* Np2PaRb3Se6 (C2/m, No. 12): r2SCAN+rVV10 magnetic moment 0.8 Bohr magnetons per atom
* Co2TaB3 (Pnma, No. 62): r2SCAN magnetic moment 0.3 Bohr magnetons per atom
* IrScBaO6 (P312, No. 149): r2SCAN magnetic moment 0.0 Bohr magnetons per atom
* Cr2Sc2Ge2C (I4/mmm, No. 139): r2SCAN magnetic moment 0.0 Bohr magnetons per atom
* Fe8Nb3Mg (R3m, No. 160): r2SCAN magnetic moment 1.3 Bohr magnetons per atom
* MnBaSi2S6 (C2/c, No. 15): r2SCAN magnetic moment 0.0 Bohr magnetons per atom
* OsEuGeSi (P21/m, No. 11): r2SCAN magnetic moment 0.0 Bohr magnetons per atom
* Nb3GaBa4O12 (Im-3m, No. 229): r2SCAN magnetic moment 0.1 Bohr magnetons per atom
* Y3Co5B2 (P4/mbm): r2SCAN magnetic moment 0.0 Bohr magnetons per atom
* Zn4MnMg (F-43m, No. 216): r2SCAN magnetic moment 0.0 Bohr magnetons per atom
* Hf4GdLa3O14 (R-3m, No. 166): r2SCAN magnetic moment 0.3 Bohr magnetons per atom
* Sr2Sc2Sb2S (I4/mmm): r2SCAN+rVV10 magnetic moment 0.2 Bohr magnetons per atom